DFT results

[PBEsol's bands and phonons, by Fröhlich's formula] cotunnite-type BaI2: larger of the electron and hole Fröhlich coupling constants = 8.0